Compound & Symmetry & Theory & Number of 2p electrons per nitrogen atom in filled states & Nitrogen 2p band centre (filled states only, valence band top at zero) [eV] & Number of 6p electrons per polonium atom in filled states & Polonium 6p band centre (filled states only, valence band top at zero) [eV] \\
\hline
tetragonal Sr$_6$N$_2$Po$_3$ & I4/mmm & r2SCAN+rVV10 & 4.9 & -0.68 & 5.3 & -2.56 \\